First-principles data

We ran DFT (r2SCAN) on Zn on Cu's site at the intrinsic stacking fault on (111) in Cu (Fm-3m) (remark: this method missed its lab check) and found that its change in the fault energy per 1% of sites (estimated for a dilute random solution) is -2.0 mJ/m².